Calculated properties

Formula	Space group	Case	Method	Remark	Result
amorphous SiO2 with 4.1 OH per nm²	-	band of the Si-H stretch of SiH bonded to Cl and two O (one mode per cell) at the reacting site after the step O-SiHCl2* + H2O → O-SiHCl(OH)* + HCl (earlier: SiHCl3 binds at O-H and loses Cl as HCl), 1.5 nm² cell	rev-vdW-DF2	such values missed their lab check in r2SCAN+rVV10; one small patch, and a learned potential made the glass; the product may have lower forms	ω_harm 2250 cm^-1
β-Si3N4(0001) with 6.0 NH2 and 6.0 NH per nm²	-	band of the rock of CH3 bonded to N (the 4th highest in wavenumber of 4 such; one mode per cell) at the reacting site after the step N-H* + SiMe3(NMe2) → N-SiMe2(NMe2)* + CH4, 1.5 nm² cell	DFT-PBEsol	such values missed their lab check in r2SCAN+rVV10; the product may have lower forms	ω_harm 1039 cm^-1
H-saturated Si(100)-2×1 (two H per dimer, one on each Si)	-	band of the symmetric C-H stretch of CH3 bonded to N (3 modes per cell) at the reacting site after the step Si-H* + Hf(NEtMe)4 → Si-Hf(NEtMe)3* + HNEtMe, slab model with a cell area of 1.2 nm²	rev-vdW-DF2	the product may have lower forms	intensity-weighted mean harmonic frequency 2868 cm^-1
zinc-blende Si0.5Ge0.5	-	nearest-neighbor F_i–H_i pair, an ordered alloy, charge 0, C3v symmetry, local vibrational mode: the 2nd highest of 5, mainly a stretch of Si-F	RPBE at r²SCAN's lattice	-	ω_harm (64-site cell, 1 k-point) 555 cm^-1
monoclinic hafnia	P21/c, #14	nearest-neighbor Zr_Hf–N_i pair, charge +3, C1 symmetry, local vibrational mode: the 2nd highest of 2	DFT-r2SCAN	its lab check passed, but had no case like this; the structure may be metastable in r2SCAN; may lie within the host's longitudinal optical band	harmonic vibrational wavenumber 854 cm^-1; ω_harm (96-site cell, 1 k-point) 856 cm^-1; harmonic wavenumber after ¹⁴N → ¹⁵N isotopic substitution at the defect N atom 842 cm^-1; ¹⁸O-labelled mode wavenumber in the harmonic approximation (label replacing one ¹⁶O at 1.39 Å from the N of the defect) 845 cm^-1
hydroxylated MgO(111), with 13.1 bridging OH per nm²	-	loss peak (mostly the O-H stretch of OH bonded to three Mg) in the infrared difference spectrum (after less before, reacting groups only, field normal to the surface, 20 cm-1 line width) of the step O-H* + SiMe3(NMe2) → O-SiMe3* + HNMe2, 0.9 nm² cell	r²SCAN+rVV10	such values missed their lab check in r2SCAN+rVV10; the product may have lower forms	ω_harm 3901 cm^-1
α-aluminum oxide	-	nearest-neighbor Hf_Al–N_O pair, charge 0, C1 symmetry, local vibrational mode: the only one	PBEsol at r²SCAN's lattice	its lab check passed, but had no case like this; the structure may be metastable in r2SCAN; may lie within the host's longitudinal optical band	harmonic vibrational wavenumber 906 cm^-1
wurtzite AlN	P63mc	interstitial H next to interstitial N, charge 0, C1 symmetry, local vibrational mode: the 4th highest of 4, a bend or wag of H across its bond to N	DFT-r2SCAN	-	harmonic vibrational wavenumber 975 cm^-1; harmonic wavenumber after ¹⁴N → ¹⁵N isotopic substitution at the defect N atom 975 cm^-1
monoclinic zirconium dioxide	-	nearest-neighbor La_Zr–H_i pair, charge 0, C1 symmetry, local vibrational mode: the highest of 2, mainly a stretch of O-H	HSE06 at r²SCAN's lattice	the structure may be metastable in r2SCAN; rough, as the stretch pulls hard on its neighbours	harmonic vibrational wavenumber 3517 cm^-1
4H-silicon carbide	-	nearest-neighbor N_i–N_i pair, 4H polytype, charge -2, Cs symmetry, local vibrational mode: the 6th highest of 6 found about its light atoms, in a phonon gap	DFT-r2SCAN	its lab check passed, but had no case like this; further local modes may be missing	harmonic vibrational wavenumber 693 cm^-1; harmonic wavenumber ν̃ with both of the defect's nitrogen-14 atoms replaced by nitrogen-15 688 cm^-1